DFT results

triclinic C2H13NO12Se2U [P-1] was studied in HSE06 hybrid DFT, where its theoretical band gap equals 4.75 eV. CaRuIrP2 [P3221] was studied in r2SCAN meta-GGA, where its theoretical band gap equals 0.00 eV. hexagonal Pt3Zr2Hf3 [P6_3/mcm] was studied in r2SCAN meta-GGA, where its theoretical band gap equals 0.00 eV. Within HSE06 hybrid DFT, cubic AuCu [Pm-3m] is found to have a theoretical band gap of 0.00 eV. triclinic Pd2HgRbF8 [P-1] was studied in HSE06 hybrid DFT, where its theoretical band gap equals 0.59 eV. cubic GdLiCs2At6 [Fm-3m] was studied in HSE06 hybrid DFT, where its theoretical band gap equals 3.33 eV. Within r2SCAN meta-GGA, cubic GaIr2Sc [Fm-3m] is found to have a theoretical band gap of 0.00 eV. Within HSE06 hybrid DFT, monoclinic Sn2SrI6 [C2/m] is found to have a theoretical band gap of 2.83 eV.